Calculated properties

r²SCAN run on HfPtGa [P6̄2c], geometry optimized at the r²SCAN level finished: mean Fermi velocity vF = 2.76 ×10⁵ m/s
HSE06 run on skutterudite rhodium triphosphide, geometry optimized at the r²SCAN level (remark: its Fermi surface is small, so slight doping could change this greatly) finished: mean Fermi velocity vF = 4.01 ×10⁵ m/s
r²SCAN run on K₄P₃ [Cmcm], r2SCAN-relaxed structure, a < b < c (remark: without dispersion, so weakly bound layers or chains may lie too far apart) finished: mean Fermi velocity vF = 2.92 ×10⁵ m/s
LAK run on LaRu2Ge2 [I4/mmm], r2SCAN structure finished: mean Fermi velocity vF = 5.85 ×10⁵ m/s